Calculated properties

According to DFT (LDA), WO2 in Pbca has a density of states N(E) averaged over approximately EF ± 0.4 eV of 0.354 states/eV per atom.
At the DFT-r2SCAN level, Nb3Zr3N4O6 in Amm2 shows a V/N of 13.6 Å³ per atom.